{"formula": "TaNb3P4", "sg": "P1", "case": "P1 order with 38% unlike pairs", "xc": "MACE-MPA-0 (machine-learned potential)", "energy of formation [eV/atom]": -1.0}
{"formula": "AuCl", "case": "sheet, -0.5% in-plane biaxial strain", "xc": "SCAN", "ionization energy [eV]": 5.7}